Computed values

DFT (PBE) predicts that a sheet of TiSnSe4 has a density of states within about 0.2 eV of the Fermi level of 0.231 states/eV per atom.